1. TaRuNiAl (P4mm): PBE ΔEf -0.4 eV/atom
2. δ-WN (P-6m2), neutral V_N, 36-site supercell, μ_W at the W-rich limit: PET-OMat-S (machine-learned potential) defect formation enthalpy ΔHf 0.0 eV
3. Al2Ga2P3As (Cm): r²SCAN static dielectric constant 11
4. Ta2PdS6 (C2/m), neutral V_S (site 1 of 3), 27-atom host supercell, chemical potentials taken from the elemental phases: PET-OMAD-S (machine-learned potential) (remark: doubtful: it includes the strain energy of another functional's geometry) defect formation enthalpy ΔHf 1.7 eV